anatase TiO2 (space group I41/amd), Mg on Ti's site next to interstitial H, charge 0, spin 1/2, about Cs symmetry, nucleus: Mg with 6 O at 2.04 to 2.18 Å, part of the defect, 2.18 Å from the atom with the most spin; r²SCAN on HSE06 geometries (remark: this charge is never the stable one); magnesium-25 quadrupole coupling constant eQV_zz/h 4.74 MHz; Voronoi spin population of the atom -0.002 electrons
Ga7AlAs8 (space group F-43m), Zr on Ga's site, an ordered alloy, on the 24g site with 4 As neighbours at a mean 2.46 Å; DFT-r2SCAN; nearest-neighbor Zr-As distance (charge state +1) 2.60 Å; distance of the Zr atom from the lattice site, charge +1 0.13 Å; nearest-neighbor Zr-As distance (charge state 0) 2.61 Å; distance of the Zr atom from the lattice site, charge 0 0.05 Å
a shorted capacitor of wurtzite Al0.86Sc0.14N (0001) between N-ended MoN(0001) electrodes, 8 cation planes thick, ordered alloy with zigzag chains of the rarer cation, NiAs-type MoN strained to fit the film, abrupt single-domain model, planes counted from the interface that the polarization points away from; r²SCAN+rVV10 (remark: not checked against measurements; an electrode reconstructed); Fermi-level density of states of cation layer 1 0.0072 per eV per cation; Fermi-level density of states of cation layer 2 0.011 per eV per cation; Fermi-level density of states of cation layer 3 0.0014 per eV per cation; Fermi-level density of states of cation layer 4 0.00020 per eV per cation; Fermi-level density of states of cation layer 5 0.00016 per eV per cation; Fermi-level density of states of cation layer 6 0.00029 per eV per cation
alpha-Al2O3, S at the O position (SO), charge +1, spin 1/2, about C2 symmetry, nucleus: O with 4 Al at 1.83 to 1.98 Å, 2.91 Å from the atom with the most spin, mean of 2 alike; DFT-HSE06 (remark: this charge is never the stable one; the sign means little, as η is near 1); nuclear quadrupole coupling constant of ¹⁷O 2.43 MHz; η 0.93
amorphous oxide with a metal composition of In:Ga:Zn = 1:4:1, Ga atom (neighbours O at 1.92, 1.94, 1.97, 2.00, 2.03 and 2.26 Å; nearest metal Ga at 2.74 Å), no defects, quench #8; LAK ΔSCF on r²SCAN geometries (remark: not checked against measurements; a learned potential made the glass); Ga 2p core-level shift (CLS) from the mean Ga binding energy in the pristine film -0.06 eV
amorphous indium-zinc oxide (1:3 In:Zn), Zn atom (bonded to 4 O; 3.22 Å from the defect) at an O vacancy (charge +2; the missing O was bonded to 2 In and 2 Zn; nearest metals Zn at 2.1 Å, Zn at 2.5 Å, In at 2.5 Å, Zn at 2.9 Å and In at 2.9 Å); LAK on r²SCAN geometries (remark: such values missed their lab check; a learned potential made the glass; includes a lasting rearrangement of the glass); zinc-67 quadrupolar coupling C_Q -15.9 MHz
In vacancy decorated with 3 H atoms near the amorphous HfO2/amorphous In2O3 interface, in the amorphous In2O3, 3.0 Å away from interface 1; HISS (remark: one site in one model; includes a wider rearrangement of the stack; an unsure charge correction; not checked against measurements); E_bind(3 H) referenced to free atoms, positive for binding, at EF = EV of a-In2O3 19.61 eV; Eb relative to 3 free H atoms (positive if bound), EF at midgap of a-In2O3 14.76 eV
amorphous oxide with a metal composition of In:Ga:Zn = 2:1:1, Ga atom (bonded to 4 O; 3.54 Å from the defect) at an O vacancy with one H 3.4 Å away (charge -1; as H on metal; the missing O was bonded to 3 In and 1 Zn; the metals nearest to the vacant site are Ga at 1.6 Å, In at 1.7 Å, In at 2.4 Å, Zn at 3.0 Å and In at 3.6 Å); DFT-r2SCAN (remark: not checked against measurements; a learned potential made the glass; metals trap two of the electrons, and in HSE06 such forms are almost never as stable as charge +1; without the cell's charged background, about 0.2 eV higher per unit of positive charge; with the core hole its sign may differ); Ga 1s BE shift (initial state only) vs. mean Ga BE of the defect-free film -0.40 eV; Ga 1s binding energy shift in the initial-state approximation, relative to the same atom without the defect 0.00 eV
Si(100)-2×1 with each dimer capped by one NH2 and one H and all NH2 aligned along one side of the row, etch step (*Si)2(*SiH)Si(NH2) + HBr(g) → (*Si)2SiBr(NH2) + *SiH2 (HBr breaking the Si-Si dimer bond), periodic slab with a lateral area of 1.18 nm²; HSE06-D3(BJ)//r²SCAN+rVV10 (remark: not checked against measurements); reaction energy from separated reactants to product -1.15 eV
low quartz (SiO2), N–Hf complex (NO–HfSi), charge +1, spin 1, about C1 symmetry, nucleus: O with 1 Si at 1.61 Å and 1 Hf at 1.91 Å, 2.78 Å from the atom with the most spin; r²SCAN on HSE06 geometries; nuclear quadrupole coupling constant of ¹⁷O -2.42 MHz; Voronoi spin population of the atom 0.026 electrons
surface reaction [CH3][N]1[Si]2[N]([CH3])[C]12[CH3]* → cyclo[C(CH3)N(CH3)SiN(CH3)]* on the (0001) facet of Co; rev-vdW-DF2 (remark: not checked against measurements); ΔE of reaction with adsorbates at infinite separation 0.31 eV
amorphous oxide with a metal composition of In:Ga:Zn = 1:3:2, O atom (neighbours Ga at 1.93 Å (which has 5 O), In at 2.11 Å (5 O), Ga at 2.15 Å (5 O); 2.47 Å from the defect) at an O vacancy with one H 4.2 Å away (charge 0; as H on metal; the missing O was bonded to 2 In and 1 Ga; the metals nearest to the vacant site are Ga at 1.9 Å, Zn at 1.9 Å, Zn at 2.3 Å, In at 3.1 Å and Ga at 3.8 Å); HSE06 on r²SCAN geometries (remark: not checked against measurements; a learned potential made the glass; this form is never the stable one in HSE06); ¹⁷O isotropic hyperfine coupling constant -25.5 MHz; principal value of A(¹⁷O) with the smallest magnitude -20.4 MHz; principal ¹⁷O HFCC (middle in magnitude) -20.7 MHz; largest-magnitude ¹⁷O A-tensor principal component -35.6 MHz
the aqueous equilibrium [Mn(C6H6O7)(H2O)3] + H2O ⇌ [Mn(C6H5O7)(H2O)4]⁻ + H⁺, ligand, in any protonation state: citrate; LC-ωPBE-D3(BJ)/SMD//B3LYP-D4 with no outer waters and a literature proton hydration energy (remark: the same calculation in ωB97M-V/SMD missed its lab check; the method's mean absolute error on like measurements is 4.1 log units); acid ionization constant (pK_a) at 25 °C 11.1
pristine Cu(110), N atom (in C2H6N; bonded to 2 C, and to 2 Cu of the surface) of the adsorbed product of the step SiMe3(NMe2) → SiMe3* + NMe2*, 0.93 nm⁻² coverage; r²SCAN ΔSCF on r²SCAN+rVV10 geometries (remark: not checked against measurements; the product may have lower forms); core-level N 1s binding-energy shift (relative to N bonded to 2 C and Si in gaseous SiMe3(NMe2), after adding the adsorbate-free surface's work function) -1.58 eV; initial-state contribution to ΔEB(N 1s), referred to the vacuum level by adding the adsorbate-free slab's work function, relative to the N site with one Si and 2 C neighbors in (CH3)3SiN(CH3)2(g) 1.41 eV; final-state contribution to the N 1s core-level shift relative to N bonded to 2 C and Si in gas-phase SiMe3(NMe2) (work function of the adsorbate-free surface added) -2.99 eV
wurtzite GaN (space group P63mc), Mg on Ga's site next to a vacancy of Ga, net spin 1 μB at charge +1 and 0 μB at charge 0; HSE06 + one-dimensional multiphonon theory (remark: other routes probably dominate; depends on where the coupling is taken; such values missed their lab check badly, and real capture can be far faster); direct nonradiative multiphonon electron capture cross section at T = 300 K, initial charge state +1 1.1e-24 cm²; direct nonradiative multiphonon electron capture cross section at T = 450 K, initial charge state +1 8.9e-24 cm²; nonradiative electron capture coefficient at 300 K, direct multiphonon emission, for a center initially in charge state +1 2.7e-17 cm³/s
wet-chemical Si-H bond oxidation by aqueous H2O2 in a SiH(SiH3)(OH)-H cluster representing silicon, explicit solvation by 3 extra H2O, etchant conc. 1 M, nonconcerted oxidation, alternate mechanism to the lowest found; ωB97M-V/SMD//B3LYP-D4 (remark: this method missed its lab check; probably too high, as this functional overestimates saddles with a long O-O bond); Gibbs free energy barrier at 25 °C (largest rise from the reactants or any preceding minimum) 132.5 kJ/mol
amorphous oxide with a metal composition of In:Ga:Zn = 3:1:1, In atom (bonded to 4 O; to 5 O without the defect; 2.57 Å from the defect) at an O vacancy holding one H (charge +1; as H on metal; the missing O was bonded to 4 In; nearest metals In at 2.1 Å, In at 2.2 Å, In at 2.6 Å, In at 2.6 Å and In at 3.7 Å); DFT-r2SCAN (remark: not checked against measurements; a learned potential made the glass; without the cell's charged background, about 0.2 eV higher per unit of positive charge; with the core hole its sign may differ); In 1s BE shift (initial state only) vs. mean In BE of the defect-free film 0.60 eV; In 1s binding energy shift in the initial-state approximation, relative to the same atom without the defect 0.27 eV
NbSi2 (space group P6_222), Sn_i migration; optB86b-vdW on r²SCAN geometries (remark: not checked against measurements); migration barrier Em (∥ [001]) 2.15 eV; 3D migration barrier 2.47 eV; solution energy at the highest saddle point, relative to bulk Sn 6.54 eV
RhAl (CsCl prototype), Σ5 (310)[001] symmetric tilt GB, Sn on Rh site, solute coverage of one atom per 0.84 nm²; DFT-r2SCAN (remark: not checked against measurements); ΔW_sep per solute atom (Rice-Wang), solute at the most stable site of either fracture surface, negative for embrittlement -2.97 eV; Δ(2γ_int), solute at its most stable site on either fracture surface -0.57 J/m2; segregation energy at the free surface for the solute in its preferred site on either fracture surface, zero at a substitutional site in bulk RhAl (negative = segregates) -5.93 eV
initially bare Mo(100), then modified (added N: 2.5 per nm²), recoil ejection of Mo from the surface, kick along the outward normal to the Mo atom, which has 9 Mo-Mo and 2 Mo-N bonds to the surface and lies 0.47 Å below the highest atom, 0.79 nm² cell at 0 K; r²SCAN+rVV10 on r²SCAN geometries (remark: the same calculation in r2SCAN missed its lab check on differences between elements' cohesive energies; r2SCAN probably overstates the slab's magnetism); frozen-geometry removal energy E_rem of neutral Mo 7.23 eV
C on Si's site with added H near the interface of SiO2 on the polar faces of 4H-SiC, 3.8 Å into the 4H-SiC from interface 2, the C face, (000-1), of 4H-SiC against SiO2; DFT-r2SCAN (remark: one site in one model; the passivant doesn't stay bonded at the defect; this method missed its lab check); C–H interatomic distance, q = 0 1.098 Å; harmonic C-H stretching-mode wavenumber (q = 0) 2849 1/cm; fundamental C-H stretch frequency (anharmonic), charge state 0 2597 1/cm; C-D stretch frequency in the harmonic approximation, charge state 0 2092 1/cm; anharmonic C-deuterium stretching vibrational frequency in the 0 charge state 1960 1/cm
second intermediate in the aqueous cleavage of the Si-O bond of Si-OH at a corner of the cage Si4O6, whose other corners bear H (a cluster model of SiO2) by acid hydrolysis with H3O⁺, 3 further explicit waters, etchant at 1 mol/L, associative path; at this point: adduct; ωB97M-V/SMD//B3LYP-D4; Si(central)–O(leaving) Wiberg index 0.41; IAO-derived charge of the silicon center 1.89 e; leaving-oxygen IAO charge -0.69 e
aqueous cleavage of the Si-C bond of SiF3-CH2SiH3 (a cluster model of SiC or SiCO) by OH⁻ with N(CH3)4⁺, explicit solvation by 3 extra waters, 1 molar etchant in preassociated form, associative channel; B3LYP-D4/C-PCM (remark: this method missed its lab check); Gibbs free energy at 25 °C of the upper point relative to the lower point (points taken from the ωB97M-V barrier) 153.9 kJ/mol
amorphous In-Ga-Zn oxide (In:Ga:Zn = 3:1:2), In atom (bonded to 6 O; to 5 O without the defect; 3.61 Å from the defect) at an O vacancy (charge +2; the missing O was bonded to 1 In, 1 Ga and 1 Zn; nearest metals Zn at 1.8 Å, Ga at 2.0 Å, In at 2.6 Å, In at 3.3 Å and In at 3.4 Å); DFT-r2SCAN (remark: such values missed their lab check, which had only other elements; a learned potential made the glass; the structure isn't a minimum in HSE06); ¹¹⁵In quadrupole coupling C_Q (eQV_zz/h) -250 MHz; quadrupole asymmetry parameter η 0.13